DFT results

We ran B2GP-PLYP-D3(BJ)//ωB97X-D3(BJ) on RuI2(CO)⁻ formation through loss of neutral CO in DEA to gaseous RuI2(CO)2 (remark: not checked against measurements) and found that its reaction threshold energy from thermochemistry at 0 K is -1.32 eV.
We ran r2SCAN+rVV10 on the etch step (*Si)2(*SiF)CF + F2(g) → (*Si)2CF2 + *SiF2 (F2 breaking the C-Si dimer bond; C in place of the reacting Si atom) on silicon (100) surface in the 2×1 reconstruction with one fluorine atom at each end of every dimer (simulation cell of 1.18 nm²) and found that its equilibrium length of the product's new C-F bond is 1.39 angstrom and its equilibrium length of the product's new Si-F bond is 1.58 angstrom.